Calculated properties

Formula  Symmetry  Theory  Calculated band gap [eV]
monoclinic Pb₃S₂I₂  C2/m  DD-r2SCANH with spin-orbit coupling  1.6